DFT results

Y₂PdSn₆ (Cmmm) / r2SCAN meta-GGA / crystal density: 7.35 g cm⁻³ / decomposition energy (negative if stable): -6 meV atom⁻¹ / cohesive energy (E_coh): 4.10 eV/atom / total DOS at the Fermi energy: 0.31 per eV per atom
TiGeO3 (R-3) / r2SCAN meta-GGA / crystal density: 3.85 g cm⁻³ / decomposition energy (negative if stable): 94 meV atom⁻¹ / cohesive energy (E_coh): 5.86 eV/atom
In2S3 (Ia-3) / r²SCAN+rVV10 / crystal density: 4.74 g cm⁻³ / decomposition energy (negative if stable): 48 meV atom⁻¹ / cohesive energy (E_coh): 3.63 eV/atom; vs experimental value: In2S3 (I41/amd): density 4.63 g/cm³, cohesive energy 3.45 eV per atom (heats of formation)
Ag₂BeSnS₄ (I4̄2m) / r2SCAN meta-GGA / crystal density: 4.63 g cm⁻³ / decomposition energy (negative if stable): 36 meV atom⁻¹ / cohesive energy (E_coh): 3.59 eV/atom
Ag₂GeS₃ (Cmc2₁) / r2SCAN meta-GGA / crystal density: 4.76 g cm⁻³ / decomposition energy (negative if stable): 5 meV atom⁻¹ / cohesive energy (E_coh): 3.38 eV/atom; vs experimental value: density 4.828 g/cm³ (orthorhombic, calculated from lattice parameters, X-ray)
Ho₃Cu₃AlSi₂ (Amm2) / r2SCAN meta-GGA / crystal density: 7.98 g cm⁻³ / decomposition energy (negative if stable): 33 meV atom⁻¹ / total DOS at the Fermi energy: 0.36 per eV per atom
Nb₃Al₂C₂ (P6₃/mmc) / r2SCAN meta-GGA / crystal density: 5.79 g cm⁻³ / decomposition energy (negative if stable): 114 meV atom⁻¹ / cohesive energy (E_coh): 6.46 eV/atom / total DOS at the Fermi energy: 0.30 per eV per atom
W₃F₁₆ (P1̄) / r²SCAN+rVV10 / crystal density: 5.57 g cm⁻³ / decomposition energy (negative if stable): 45 meV atom⁻¹ / cohesive energy (E_coh): 4.86 eV/atom
Hf₂Nb₃Sn₂C₄ (P3̄m1) / r2SCAN meta-GGA / crystal density: 9.24 g cm⁻³ / decomposition energy (negative if stable): 64 meV atom⁻¹ / cohesive energy (E_coh): 6.92 eV/atom / total DOS at the Fermi energy: 0.20 per eV per atom
NaCaMgZrCo₃Si₃ (P4/nmm) / r2SCAN meta-GGA / crystal density: 4.04 g cm⁻³ / decomposition energy (negative if stable): 36 meV atom⁻¹ / cohesive energy (E_coh): 4.37 eV/atom / total DOS at the Fermi energy: 0.51 per eV per atom
BeB₂O₄ (Cc) / r2SCAN meta-GGA / crystal density: 3.15 g cm⁻³ / decomposition energy (negative if stable): 21 meV atom⁻¹ / cohesive energy (E_coh): 6.62 eV/atom
La₄Sn₃ (I4̄3d) / r2SCAN meta-GGA / crystal density: 6.34 g cm⁻³ / decomposition energy (negative if stable): -24 meV atom⁻¹ / cohesive energy (E_coh): 4.57 eV/atom / total DOS at the Fermi energy: 0.05 per eV per atom